Simulation summary

When Ti replacing Sc at the coincidence heterointerface of Al3Sc(111) and the N-terminated (0001) face of WC-prototype TaN (one solute per 0.87 nm² of interface, lattice-matched at 1:4 surface cells with a 0° twist, mismatch strain of -1.6% and -1.6% taken up by TaN) is calculated with PBEsol (remark: not checked against measurements; an idealized interface, with no sites tried inside the TaN), the segregation energy from a substitutional site in bulk Al3Sc (negative if bound) (most stable site) is 0.00 eV.